Relaxed structures from a DFT study of the reaction CH3* → CH2* + H* on Si-terminated tetragonal WSi2(112) precovered with 4.8 CH3 per nm²

They can include metastable forms and reference structures, such as a clean host or a free molecule. Learned potentials proposed many of the starting structures, and made any amorphous part.

A slab (C6H18Si60W24), relaxed in rev-vdW-DF2 with the first 48 atoms held:
108
Lattice="12.8777 0 0 -3.2607 9.6582 0 0 0 25" pbc="T T F"
Si 3.079 3.092 6
Si 9.518 3.092 6
Si -0.154 6.311 6
Si 6.285 6.311 6
Si 3.051 9.531 6
Si 9.49 9.531 6
Si 5.51 2.3 6.67
Si 11.949 2.3 6.67
Si 2.276 5.519 6.67
Si 8.715 5.519 6.67
Si -0.957 8.739 6.67
Si 5.482 8.739 6.67
W 1.479 1.485 7.322
W 7.918 1.485 7.322
W 4.685 4.705 7.322
W 11.124 4.705 7.322
W 1.451 7.924 7.322
W 7.89 7.924 7.322
Si 3.887 0.671 7.973
Si 10.326 0.671 7.973
Si 0.654 3.89 7.973
Si 7.093 3.89 7.973
Si 3.86 7.109 7.973
Si 10.299 7.109 7.973
Si 3.085 3.098 8.643
Si 9.524 3.098 8.643
Si -0.148 6.317 8.643
Si 6.29 6.317 8.643
Si 3.057 9.537 8.643
Si 9.496 9.537 8.643
W 5.493 2.283 9.294
W 11.932 2.283 9.294
W 2.26 5.503 9.294
W 8.699 5.503 9.294
W -0.973 8.722 9.294
W 5.465 8.722 9.294
Si 1.462 1.468 9.946
Si 7.901 1.468 9.946
Si 4.668 4.688 9.946
Si 11.107 4.688 9.946
Si 1.435 7.907 9.946
Si 7.874 7.907 9.946
Si 3.893 0.676 10.616
Si 10.332 0.676 10.616
Si 0.66 3.896 10.616
Si 7.099 3.896 10.616
Si 3.866 7.115 10.616
Si 10.304 7.115 10.616
W 3.086 3.1 11.259
W 9.525 3.1 11.259
W -0.147 6.319 11.259
W 6.291 6.319 11.259
W 3.058 9.539 11.259
W 9.497 9.539 11.259
Si 5.509 2.301 11.888
Si 11.948 2.301 11.888
Si 2.276 5.521 11.888
Si 8.715 5.521 11.888
Si -0.957 8.74 11.888
Si 5.481 8.74 11.888
Si 1.454 1.462 12.794
Si 7.893 1.462 12.794
Si 4.66 4.682 12.793
Si 11.098 4.682 12.793
Si 1.426 7.901 12.794
Si 7.865 7.901 12.794
W 3.906 0.691 13.139
W 10.345 0.691 13.139
W 0.673 3.91 13.139
W 7.112 3.91 13.139
W 3.879 7.129 13.139
W 10.317 7.129 13.139
Si 3.045 3.059 13.871
Si 9.484 3.06 13.871
Si -0.188 6.279 13.871
Si 6.251 6.279 13.871
Si 3.017 9.498 13.871
Si 9.456 9.498 13.871
Si 5.552 2.349 14.509
Si 11.989 2.35 14.509
Si 2.321 5.565 14.509
Si 8.757 5.568 14.509
Si -0.913 8.786 14.508
Si 5.525 8.787 14.509
C 5.54 2.341 16.412
C 11.979 2.343 16.412
C 2.312 5.554 16.412
C 8.747 5.559 16.412
C -0.921 8.78 16.412
C 5.517 8.777 16.412
H 2.073 0.126 16.778
H 8.53 0.128 16.781
H 4.813 1.621 16.815
H 11.251 1.624 16.816
H 0.107 2.086 16.781
H 6.546 2.085 16.781
H 5.292 3.351 16.778
H 11.732 3.353 16.778
H 1.596 4.823 16.815
H 8.019 4.839 16.815
H 3.323 5.312 16.779
H 9.753 5.301 16.78
H 2.05 6.559 16.782
H 8.5 6.568 16.78
H -1.633 8.046 16.818
H 4.793 8.056 16.816
H 0.091 8.544 16.779
H 6.525 8.522 16.778
